DFT results

With r²SCAN, we obtain for Sr3Ag4Sn2 (C2/m, #12) a number of electrons in occupied 4d states per Ag atom of 9.9, an Ag 4d-band center vs. EF (occupied states) of -4.79 eV, a number of electrons in occupied 5s states per Sn atom of 1.7, a Sn 5s-band center vs. EF (occupied states) of -7.13 eV, a number of electrons in occupied 5p states per Sn atom of 3.7 and a Sn 5p-band center vs. EF (occupied states) of -1.79 eV.

Calculations on BaRh4P2 (P4_2/mnm, #136) with r²SCAN yield a number of electrons in occupied 5p states per Ba atom of 5.9, a Ba 5p-band center vs. EF (occupied states) of -12.73 eV, a number of electrons in occupied 4d states per Rh atom of 8.3, a Rh 4d-band center vs. EF (occupied states) of -2.62 eV, a number of electrons in occupied 3p states per P atom of 3.6 and a P 3p-band center vs. EF (occupied states) of -4.52 eV.

With r²SCAN, we obtain for La2CrNpS6 (P21/c) a number of electrons in occupied 5d states per La atom of 1.6, a number of electrons in occupied 4f states per La atom of 0.2, an occupied La 4f band center relative to the valence band maximum of -2.57 eV, a number of electrons in occupied 3d states per Cr atom of 4.7, an occupied Cr 3d band center relative to the valence band maximum of -2.98 eV and a number of electrons in occupied 6d states per Np atom of 2.0.

Calculations on AgTe2S4 (C2/m, #12) with r2SCAN+rVV10 yield a number of electrons in occupied 4d states per Ag atom of 9.8, an Ag 4d-band center vs. EF (occupied states) of -3.87 eV, a number of electrons in occupied 5s states per Te atom of 2.0, a Te 5s-band center vs. EF (occupied states) of -11.40 eV, a number of electrons in occupied 5p states per Te atom of 3.1 and a number of electrons in occupied 3p states per S atom of 4.6.

With r2SCAN+rVV10, we obtain for PbZn2Br6 (C2/c) a number of electrons in occupied 6s states per Pb atom of 2.0, an occupied Pb 6s band center relative to the valence band maximum of -6.45 eV, a number of electrons in occupied 6p states per Pb atom of 1.4, a number of electrons in occupied 3d states per Zn atom of 10, an occupied Zn 3d band center relative to the valence band maximum of -5.85 eV and a number of electrons in occupied 4p states per Br atom of 5.5.

With r²SCAN, we obtain for weberite-type Sm3TaO7 (C222_1, #20) a number of electrons in occupied 5d states per Sm atom of 1.2, an occupied Sm 5d band center relative to the valence band maximum of -2.38 eV, a number of electrons in occupied 5d states per Ta atom of 2.3, an occupied Ta 5d band center relative to the valence band maximum of -3.84 eV, a number of electrons in occupied 2p states per O atom of 4.9 and an occupied O 2p band center relative to the valence band maximum of -2.00 eV.

Calculations on K2SnP2O7 (P2_1/c, #14) with r²SCAN yield a number of electrons in occupied 3p states per P atom of 1.1, an occupied P 3p band center relative to the valence band maximum of -5.58 eV, a number of electrons in occupied 2p states per O atom of 5.0 and an occupied O 2p band center relative to the valence band maximum of -3.25 eV.

Calculations on TiPdSb (P-62m, #189) with r²SCAN yield a number of electrons in occupied 5p states per Sb atom of 3.7 and a Sb 5p-band center vs. EF (occupied states) of -4.19 eV.